Calculations on orthorhombic NbAu (#67) with HSE06 hybrid DFT (remark: without LO-TO splitting) yield a highest optical phonon frequency at Γ of 243 cm⁻¹. Calculations on orthorhombic SrZn₂O₃ (#71) with r2SCAN meta-GGA yield a length of lattice vector a of 3.322 Å, a b-axis lattice constant of 4.261 Å, a unit-cell edge length c of 10.43 Å, a density of 5.991 g/cm³, an average nearest-neighbor distance ⟨d_NN⟩ of 2.103 Å and a mean Sr–neighbor distance (8 nearest neighbors) of 2.679 Å. With MACE-MPA-0 (machine-learned potential), we obtain for rhombohedral Ba₂AgCu (#160) a stiffness matrix element C44 of 3.65 GPa, a Hill-averaged Poisson ratio of 0.275, a longitudinal sound speed in the polycrystalline material of 2.134 km/s, a polycrystalline shear wave velocity of 1.190 km/s and a Debye temperature (elastic) of 114.7 K. Calculations on Cs2ZnPbCl6 (Fm-3m) with DFT (PBEsol) yield a hole effective mass (harmonic mean over directions) of 0.615 m_e, a Voigt–Reuss–Hill shear modulus of 12.94 GPa, a VRH-averaged elastic modulus E of 34.32 GPa, a stiffness matrix element C11 of 56.92 GPa and a stiffness matrix element C12 of 20.83 GPa.